Computed values

isolated slab with 6 metal-atom layers built from bulk P21/c ZrO2 in the (-111) orientation, bare, doped with 1 Al for Zr and 1 interstitial H per 44 Å² cell, dopants in the outermost cation layer; one-shot HSE06 on r2SCAN+rVV10 orbitals and geometries (remark: the same calculation in r2SCAN+rVV10 missed its lab check); segregation energy from the film's middle (negative if favorable): -1.282 eV per Al
a free-standing (100) film of 6 cation layers cut from polar orthorhombic (Pca21) HfO2, polar axis c, 1×2 cell, bare, doped with 1 Al for Hf and 1 interstitial H per 51 Å² cell, dopants in the second cation layer; r2SCAN+rVV10 (remark: this method missed its lab check; includes a lasting rearrangement of the host; the doped film is only metastable with the dopants in the middle); segregation energy from the film's middle (negative if favorable): -0.874 eV per Al